Calculated properties

formula, system, functional, remark, defect relaxation volume for q = 0 [Å^3]
4H-SiC, "point defect Ge_i, in the lowest-energy configuration along its migration path", GGA-PBEsol, a rival form or path lies close; not checked against measurements, 24.5